Calculations on Co3 Fe1 Ge1 (Cmcm) with DFT-PBEsol yield a density of states within about 0.2 eV of the Fermi level of 0.705 states/eV per atom, a spin polarisation near the Fermi level of -33.83 %, a shear modulus (Hill average) of 88.68 GPa, a Young's modulus (Hill average) of 234.5 GPa, a largest spin moment on one atom of 2.687 μB and a Poisson's ratio (Hill average) of 0.322. Calculations on the (100) Co2 Ti2 Y1 surface (I4/mmm) (film 12.3 angstroms in thickness) with DFT-PBEsol yield a surface energy of 2.01 J/m2. With DFT-r2SCAN, we obtain for Sb-site As (site 1 of 2) in Bi1 Sb5 Sc8 (I-4) (substituted fraction x = 1/10) a density of states within about 0.4 eV of the Fermi level of 0.942 states/eV per atom. Calculations on the (10-10) Cr1 Ni5 surface (P-62m) (film 11.0 angstroms in thickness) with MEAM (force field) yield a surface energy of 1.96 J/m2. Calculations on Co2 Sc1 Ti1 (P4/mmm) with rMS-RPBEl yield a density of states within about 0.2 eV of the Fermi level of 0.389 states/eV per atom, a mean Fermi velocity of 5.126 10⁵ m/s, a spin polarisation near the Fermi level of 57.38 % and a largest spin moment on one atom of 1.113 μB. With r2SCAN+rVV10, we obtain for the (110) In1 Nb8 surface (I4/mmm) (film 20.8 angstroms in thickness) a density of states within about 0.2 eV of the Fermi level of 1.044 states/eV per atom. With HISS, we obtain for the (11-20) Au2 Ga2 Sc1 Y1 surface (P-3m1) (film 4.4 angstroms in thickness) a density of states within about 0.2 eV of the Fermi level of 0.543 states/eV per atom. With DFT-HSE06, we obtain for C4 Ga1 Ti8 (C2/m) a density of states within about 0.4 eV of the Fermi level of 0.402 states/eV per atom. Calculations on Mo substituting for Sc in AlB2-type ScB2 (P6/mmm) (1 in 18) with DFT-HSE06 yield a substitution energy of 0.10 eV. Calculations on a nanosheet of Ir1 Ni1 Se4 (C2/m) (1L) with rev-vdW-DF2 (remark: doubtful: it includes the strain energy of another functional's geometry) yield a formation energy of -0.12 eV/atom. With PET-MAD-S 1.6 (machine-learned potential), we obtain for Si2 V3 (P4/mbm) a shear modulus (Hill average) of 117.6 GPa, a Young's modulus (Hill average) of 288.8 GPa, an elastic constant C11 of 329.3 GPa, an elastic constant C12 of 136.4 GPa, an elastic constant C13 of 96.57 GPa and an elastic constant C33 of 285.3 GPa. With DFT-PBEsol, we obtain for a neutral Ir vacancy (site 1 of 2) in Sc3IrO6 (R-3) (40-atom cell) a largest spin moment on one atom of 0.543 μB. Calculations on Rh2ZnSn4 (R-3m) with optPBE-vdW yield a density of states within about 0.4 eV of the Fermi level of 0.455 states/eV per atom. With r2SCAN+rVV10, we obtain for the (110) Mg1 Te2 Zn1 surface (I-42d) (film 20.0 angstroms in thickness) an electron affinity of 3.18 eV. Calculations on Mn3 Pt1 (Pm-3m) with MACE-MPA-0 (machine-learned potential) yield a volume of 13.5 Å³/atom. Calculations on a neutral native Cs interstitial in cubic CsCdCl3 (supercell size: 40 atoms) with DFT-r2SCAN yield a largest shift of a host atom of 1.556 Å. With BLYP, we obtain for Li6 P2 Se1 Te7 (Pm) a formation energy of -0.61 eV/atom. With DFT-r2SCAN, we obtain for Ti-site Nb (site 3 of 3) in C1 N1 Ti1 W1 (P3) (substituted fraction x = 1/9) a lattice constant a of 5.145 Å, a lattice constant c of 5.694 Å, a mean distance from the doped site to its 6 nearest neighbours of 2.161 Å and a change in volume per atom of 0.645 %. Calculations on As1 Ga2 In1 P2 (Imm2) with r2SCANh yield a volume of 22.7 Å³/atom. Calculations on wurtz-stannite Ag2CdSnS4 with DFT-HSE06 yield a theoretical widest gap near the Fermi level of 1.458 eV and a theoretical gap between filled and empty levels of 1.458 eV. With BEEF-vdW, we obtain for Ga-site Mn (site 3 of 4) in Ga4 In1 N5 (Cm) (substituted fraction x = 1/12) a net spin moment of the cell of 4 μB and a largest spin moment on one atom of 3.490 μB. With DFT-HSE06, we obtain for a neutral Na vacancy (14-fold site) in Na5CuO2Te (P4/mmm) (36-atom cell, from the pure elements) (remark: doubtful: it includes the strain energy of another functional's geometry) a formation energy of 3.08 eV. With DFT-PBEsol, we obtain for Fe-site Ni in Fe1 Nb5 (P4/mmm) (substituted fraction x = 1/4) a lattice constant a of 3.207 Å, a lattice constant c of 9.522 Å, a mean distance from the doped site to its 8 nearest neighbours of 2.708 Å and a change in volume per atom of 0.091 %. Calculations on In-site Hg in Ba2 In1 O6 Ru1 (Fm-3m) (substituted fraction x = 1/4) with DFT-r2SCAN (remark: not the ground state) yield a lattice constant a of 8.260 Å, a mean distance from the doped site to its 6 nearest neighbours of 2.244 Å and a change in volume per atom of 1.630 %.